gaseous Fe(CO)4(PMe3), name: tetracarbonyl(trimethylphosphine)iron by ωB97X-D3(BJ) -> maximum bond angle θ(C-Fe-P) 180 °